## Ta2W3Al6 (Amm2)
vdW-DF-cx results
remark: doubtful: it includes the strain energy of another functional's geometry
ΔH_mix relative to Ta5Al6 (Cmmm) and W5Al6 (Cmmm): -7.037 meV atom⁻¹